DFT results

Q: What does r2SCAN+rVV10 give for the etch step (*O)3SiF + HF(g) + H2O(g) → (*O)2SiF2 + *OH + H2O(g) (HF breaking the Si-O back bond, with H2O as the proton's relay) on a-SiO2 (1.4 free OH nm⁻²) (fourfold-coordinated Si, initially 1.58 Å from F and 1.63/1.63/1.65 Å from its O neighbors, 1.65 Å bond dissociates, 1.45 nm² simulation cell) (remark: one patch of a glass that a learned potential made; one site of one small amorphous model; the surface is metastable, as it has a lower form)?
A: The zero-point vibrational energy (ZPVE) correction to the coadsorption energy of the two unreacted molecules is 0.19 eV.